Calculations on Sr2NiSbO6 [I4/m] with r²SCAN+U shifted to the HSE06 gap yield a calculated onset energy in excess of the band gap Eg of 0.69 eV, a photon energy at which the direct absorption coefficient reaches 10 μm⁻¹ of 2.00 eV, an α_dir(589 nm) of 27 per μm and an ideal solar cell efficiency η (thickness L = 0.5 μm, direct absorption) of 13.5 %.

Calculations on trigonal GeSb4S7 [No. 164] with r²SCAN+rVV10 shifted to the HSE06 gap yield a calculated onset energy in excess of the band gap Eg of 0.37 eV, a photon energy at which the direct absorption coefficient reaches 10 μm⁻¹ of 1.52 eV, an α_dir(589 nm) of 33 per μm and an ideal solar cell efficiency η (thickness L = 0.5 μm, direct absorption) of 20.7 %.

With r²SCAN+U+rVV10 shifted to the HSE06 gap, we obtain for monoclinic FeGe2F6 [No. 15] a calculated onset energy in excess of the band gap Eg of 0.43 eV, a photon energy at which the direct absorption coefficient reaches 10 μm⁻¹ of 2.55 eV, an α_dir(589 nm) of 0.76 per μm and an ideal solar cell efficiency η (thickness L = 0.5 μm, direct absorption) of 17.4 %.

With r²SCAN shifted to the HSE06 gap, we obtain for trigonal Zn2SeS [No. 156] a calculated onset energy in excess of the band gap Eg of 0.08 eV, a photon energy at which the direct absorption coefficient reaches 10 μm⁻¹ of 4.19 eV, an α_dir(589 nm) of 0.00 per μm and an ideal solar cell efficiency η (thickness L = 0.5 μm, direct absorption) of 7.6 %.

With r²SCAN shifted to the HSE06 gap, we obtain for tetragonal MgSnMoO6 [No. 102] a calculated onset energy in excess of the band gap Eg of 0.70 eV, a photon energy at which the direct absorption coefficient reaches 10 μm⁻¹ of 3.87 eV, an α_dir(589 nm) of 0.00 per μm and an ideal solar cell efficiency η (thickness L = 0.5 μm, direct absorption) of 2.6 %.

Calculations on orthorhombic Sb2Se3 [Pnma] with r²SCAN+rVV10 shifted to the HSE06 gap yield a calculated onset energy in excess of the band gap Eg of 0.41 eV, a photon energy at which the direct absorption coefficient reaches 10 μm⁻¹ of 2.23 eV, an α_dir(589 nm) of 7.4 per μm and an ideal solar cell efficiency η (thickness L = 0.5 μm, direct absorption) of 21.5 %.

With r²SCAN shifted to the HSE06 gap, we obtain for monoclinic K2Tl2SnO6 [No. 12] a calculated onset energy in excess of the band gap Eg of 0.69 eV, a photon energy at which the direct absorption coefficient reaches 10 μm⁻¹ of 3.76 eV, an α_dir(589 nm) of 0.00 per μm and an ideal solar cell efficiency η (thickness L = 0.5 μm, direct absorption) of 3.8 %.

With r²SCAN shifted to the HSE06 gap with spin–orbit coupling, we obtain for trigonal Cs2KBi2Br9 [No. 164] a calculated onset energy in excess of the band gap Eg of 0.18 eV, a photon energy at which the direct absorption coefficient reaches 10 μm⁻¹ of 2.61 eV, an α_dir(589 nm) of 0.00 per μm and an ideal solar cell efficiency η (thickness L = 0.5 μm, direct absorption) of 12.5 %.

Calculations on HoPSe4 [P-1] with r²SCAN+rVV10 shifted to the HSE06 gap (remark: 4f levels left out) yield a calculated onset energy in excess of the band gap Eg of 0.44 eV, a photon energy at which the direct absorption coefficient reaches 10 μm⁻¹ of 3.14 eV, an α_dir(589 nm) of 0.61 per μm and an ideal solar cell efficiency η (thickness L = 0.5 μm, direct absorption) of 14.9 %.

With r²SCAN shifted to the HSE06 gap with spin–orbit coupling, we obtain for orthorhombic CsSnI3 [No. 62] a calculated onset energy in excess of the band gap Eg of 0.00 eV, a photon energy at which the direct absorption coefficient reaches 10 μm⁻¹ of 1.76 eV, an α_dir(589 nm) of 14 per μm and an ideal solar cell efficiency η (thickness L = 0.5 μm, direct absorption) of 20.9 %.

With r²SCAN shifted to the HSE06 gap, we obtain for tetragonal SrBiPaO2 [No. 107] a calculated onset energy in excess of the band gap Eg of 0.07 eV, a photon energy at which the direct absorption coefficient reaches 10 μm⁻¹ of 0.69 eV, an α_dir(589 nm) of 29 per μm and an ideal solar cell efficiency η (thickness L = 0.5 μm, direct absorption) of 12.7 %.

With r²SCAN shifted to the HSE06 gap, we obtain for monoclinic BaPdIO6 [No. 5] a calculated onset energy in excess of the band gap Eg of 0.11 eV, a photon energy at which the direct absorption coefficient reaches 10 μm⁻¹ of 2.50 eV, an α_dir(589 nm) of 0.00 per μm and an ideal solar cell efficiency η (thickness L = 0.5 μm, direct absorption) of 10.5 %.

With r²SCAN shifted to the HSE06 gap, we obtain for orthorhombic Cd2ZnS3 [No. 44] a calculated onset energy in excess of the band gap Eg of 0.05 eV, a photon energy at which the direct absorption coefficient reaches 10 μm⁻¹ of 3.63 eV, an α_dir(589 nm) of 0.00 per μm and an ideal solar cell efficiency η (thickness L = 0.5 μm, direct absorption) of 13.7 %.

Calculations on C15H15N5O4 [P-1] with r²SCAN+rVV10 shifted to the HSE06 gap yield a calculated onset energy in excess of the band gap Eg of 0.04 eV, a photon energy at which the direct absorption coefficient reaches 10 μm⁻¹ of 2.13 eV, an α_dir(589 nm) of 0.00 per μm and an ideal solar cell efficiency η (thickness L = 0.5 μm, direct absorption) of 19.7 %.

With r²SCAN+U shifted to the HSE06 gap, we obtain for tetragonal ThPaV2O8 [No. 82] a calculated onset energy in excess of the band gap Eg of 0.17 eV, a photon energy at which the direct absorption coefficient reaches 10 μm⁻¹ of 2.80 eV, an α_dir(589 nm) of 0.00 per μm and an ideal solar cell efficiency η (thickness L = 0.5 μm, direct absorption) of 14.6 %.

Calculations on tetragonal ZnSb2 [No. 96] with r²SCAN+rVV10 shifted to the HSE06 gap yield a calculated onset energy in excess of the band gap Eg of 0.17 eV, a photon energy at which the direct absorption coefficient reaches 10 μm⁻¹ of 1.91 eV, an α_dir(589 nm) of 16 per μm and an ideal solar cell efficiency η (thickness L = 0.5 μm, direct absorption) of 28.1 %.